Computed values

Task: estimate the result of a mean-field microkinetic model on rev-vdW-DF2 (worse than guessing on published processes) for thermal ALD of MoSi2 on Mo/Si-terminated tetragonal MoSi2(110) from MoH2Cp2, then Si2H6 (doses: 10 Pa for 2 s then 100 Pa for 10 s, with 5 s purges) (remark: this model missed its lab check; the precursor already loosens a ligand as it lands; the model has no sink for the precursor's carbon, so any that stays limits growth; no growth of MoSi2, with solid SiC favoured; that may be false, as this functional puts deposition too far uphill).
Answer: net growth per cycle of molybdenum at a deposition temperature of 100 °C 0.00 atoms/nm² and net growth per cycle of silicon at a deposition temperature of 100 °C 0.00 atoms/nm²